DFT results

Zn2Ni7Ca3 (C2/m), In_Zn, substitution level 1/6
functional: r2SCAN meta-GGA
ΔE_sub: 0.4 eV